Computed values

compound  symmetry  system  functional  remark  result
tetragonal AlAsGa$_{4}$P$_{4}$  I$\bar{4}$m2  (100) facet, 3.9 Å thin film  HSE12  -  computed smallest valence-to-conduction band gap at the same k-point 3.026 eV
hexagonal Co$_{2}$Sc  P6$_{3}$/mmc  (10$\bar{1}$0) facet, 8.2 Å thin film  HSE03  doubtful: it includes the strain energy of another functional's geometry  surface formation energy 1.57 J/m^2
trigonal GaN$_{2}$Y  P3$_{1}$21  -  vdW-DF  -  electron band mass 0.50 m0
In3Ga3PAs5  Pm  Zn substituting for In (next to 2 As and 2 P), 1 in 6  HSE  -  computed width of the largest electronic gap close to E$_{F}$ 0.942 eV; computed electronic gap between occupied and empty levels 0.000 eV
trigonal Ga$_{3}$Ge$_{2}$RuY$_{3}$  P31m  neutral missing Y atom, 27-atom supercell  r²SCAN+rVV10  -  density of states N(E) averaged over approximately E$_{F}$ ± 0.4 eV 0.390 states/eV per atom
luzonite (AsCu$_{3}$S$_{4}$)  -  substitutional Mn on the As site, site fraction 1/5  GGA-PBEsol  -  density of states N(E) averaged over approximately E$_{F}$ ± 0.4 eV 0.296 states/eV per atom; spin polarisation in the vicinity of the Fermi level 13.07 %; total magnetic moment per cell 1.992 Bohr magnetons; maximum spin magnetic moment on a single atom 2.097 Bohr magnetons
monoclinic LiSe$_{2}$TlZn  C2/m  (010) facet, 4.1 Å thin film  HSE12+SOC  -  ionization potential (IP) 5.67 eV
SrPdSi3  I4mm  (100) surface, 10.7 Å film  GGA-PBEsol  doubtful  density of states N(E) averaged over approximately E$_{F}$ ± 0.2 eV 0.369 states/eV per atom
monoclinic AlB$_{4}$InN$_{2}$Sb$_{4}$  Cm  -  vdW-DF3-opt1  doubtful: it includes the strain energy of another functional's geometry  ΔE$_{mix}$ vs. P3m1 AlB$_{2}$NSb$_{2}$ and P3m1 InB$_{2}$NSb$_{2}$ -14.72 meV per atom
orthorhombic Be$_{2}$STe$_{3}$Zn$_{2}$  Pmm2  -  HSE  -  lattice parameter a 4.012 Å; b-axis length 4.041 Å; unit-cell parameter c 11.46 Å; mass per unit volume 5.037 g/cm³; mean nearest-neighbour (NN) spacing 2.431 Å; average distance d$_{avg}$ from Zn to the 4 nearest atoms 2.554 Å
TiPt2  -  (010) film, about 8 Å thick  r²SCAN  -  work function Φ 4.54 eV
tetragonal LaPd$_{4}$Sn$_{6}$  I$\bar{4}$2m  -  MACE-MPA-0 (machine-learned potential)  -  softest optical mode frequency at q = 0 (negative if unstable) 43.26 cm-1
cubic AlFeIrNb  F$\bar{4}$3m  (110) facet, 4.3 Å thin film  r²SCAN+rVV10  -  density of states N(E) averaged over approximately E$_{F}$ ± 0.2 eV 0.677 states/eV per atom; spin polarisation in the vicinity of the Fermi level 31.36 %; maximum spin magnetic moment on a single atom 2.638 Bohr magnetons
orthorhombic Ge$_{6}$Ta$_{2}$W  C222  (001) facet, 6.7 Å thin film  GGA-PBEsol  -  work function Φ 4.28 eV
monoclinic AlGaNSb  Cc  (010) facet, 7.5 Å thin film  r²SCAN  -  computed smallest valence-to-conduction band gap at the same k-point 0.855 eV
Sr2CuAsO  P21/m  -  SOGGA11  -  computed bandgap energy 0.67 eV